Measurements on unstrained ZnSe (wurtzite, P63mc) find a band gap of 2.8 eV (0 K, direct). According to DFT-PBE, wurtzite zinc(II) selenide (P6_3mc, no. 186) (+1.6% strain along [0001], no Poisson relaxation) has a computed direct gap E_g,dir of 1.079 eV.
At the PBE+U level, Gd4EuBa2O9 (R3, no. 146) shows a computed band gap on the k-point mesh, which may exceed the true gap (0 if below 0.1 eV) of 1.47 eV.